{"compound": "hydrogen-passivated silicon (001) surface with 2×1 periodicity", "system": "reaction H* + H* → H2(g) (recombinative desorption; both atoms leave one Si atom) with both atoms from the first of two neighbouring top atoms that aren't dimerised (SiH-H and SiH-H), 2.36 nm² cell", "method": "transition-state theory on r²SCAN+rVV10", "remark": "this method missed its lab check on barriers", "base-10 logarithm of the barrier-crossing rate constant in s⁻¹ at 400 °C": -0.6, "base-10 logarithm of the barrier-crossing rate constant in s⁻¹ at 600 °C": 2.7, "base-10 logarithm of the barrier-crossing rate constant in s⁻¹ at 800 °C": 4.8, "base-10 logarithm of the barrier-crossing rate constant in s⁻¹ at 1000 °C": 6.2}
{"compound": "otherwise H-covered Si0.5Ge0.5(001)-2×1, strained to the lattice of Si (−2.0%)", "system": "reaction Si2H6(g) → SiH3* + SiH3* (dissociative adsorption; SiH3 goes to the Si atom and SiH3 to the Ge atom) at the two atoms of one dimer (bare Si and bare Ge), 2.36 nm² cell", "method": "transition-state theory on HSE06-D3(BJ)//r²SCAN+rVV10", "remark": "r2SCAN+rVV10 missed its lab check on barriers; one random arrangement of the alloy", "log10 of the rate constant in s⁻¹ from the adsorbed state at 800 °C": 8.9, "log10 of the rate constant in s⁻¹ from the adsorbed state at 1000 °C": 9.5}
{"compound": "hydroxylated α-cristobalite SiO₂(101) with 4.9 single silanols per nm²", "system": "reaction O-WF5* + BEt3 → O-WEtF4* + BEt2F (ligand swap with a co-reactant; following O-H* + WF6 → O-WF5* + HF; the grafted W is bonded to one O of the surface), 1.63 nm² cell", "method": "transition-state theory on rev-vdW-DF2//r²SCAN+rVV10", "remark": "not checked against measurements", "log10 of the rate constant in s⁻¹ from the adsorbed state at 100 °C": -6.7, "log10 of the rate constant in s⁻¹ from the adsorbed state at 200 °C": -2.9, "log10 of the rate constant in s⁻¹ from the adsorbed state at 300 °C": -0.5, "log10 of the rate constant in s⁻¹ from the adsorbed state at 400 °C": 1.2}